Simulation summary

* SrFe(PO4)2 (P-1): r2SCAN+U formation energy -2.40 eV atom⁻¹
* Fr3SiSe3 (C2/m, monoclinic): r2SCAN+rVV10 formation energy -1.20 eV atom⁻¹
* La3SnO6 (Cmc21, orthorhombic): DFT-r2SCAN formation energy -3.11 eV atom⁻¹
* K2AtCl (R-3m, rhombohedral): r2SCAN+rVV10 formation energy -1.86 eV atom⁻¹
* irarsite (IrAsS) (P213, cubic): DFT-r2SCAN formation energy -0.70 eV atom⁻¹
* InNpBr4 (C2/c, monoclinic): r2SCAN+rVV10 formation energy -1.48 eV atom⁻¹
* BaPtBi (P-6m2, hexagonal): r2SCAN+rVV10 formation energy -0.86 eV atom⁻¹
* RbAgPuSe3 (Cmcm, orthorhombic): r2SCAN+rVV10 formation energy -1.31 eV atom⁻¹